DFT results

When C14 FeBe2 in P63/mmc is calculated with DFT-r2SCAN, the bulk modulus is 155 GPa.

When copper mercury telluride (CuHgTe2) in I-42d, no. 122 is calculated with r2SCAN+rVV10, the bulk modulus is 53 GPa.

When titanium iron germanide (TiFe6Ge6) in P6/mmm, no. 191 is calculated with DFT-r2SCAN, the bulk modulus is 142 GPa.

We ran r2SCAN+rVV10 on (ClOF2)(AsF6) in Pna2_1, no. 33 and found that its bulk modulus is 18 GPa.

We ran DFT-r2SCAN on magnesium iron oxide (Mg3FeO6) in P1, no. 1 and found that its bulk modulus is 137 GPa.

We ran DFT-r2SCAN on zinc beryllium telluride (ZnBe3Te4) in I-42m, no. 121 and found that its bulk modulus is 57 GPa.

When Pr2Mn3CoGe4 in P-4m2 is calculated with DFT-PBEsol, the bulk modulus is 120 GPa.

When Sr2Ca2As2O in I4/mmm is calculated with r2SCAN+rVV10, the bulk modulus is 59 GPa.

We ran r2SCAN+U+rVV10 on copper iron oxide (Cu5FeO8) in F-43m, no. 216 and found that its bulk modulus is 192 GPa.

When BaCuN in C2/c is calculated with DFT-r2SCAN, the bulk modulus is 58 GPa.

We ran DFT-r2SCAN on thorium uranium carbide (ThUC2) in R-3m, no. 166 and found that its bulk modulus is 144 GPa.

We ran DFT-r2SCAN on titanium iron arsenide (Ti3FeAs2) in P-4m2, no. 115 and found that its bulk modulus is 146 GPa.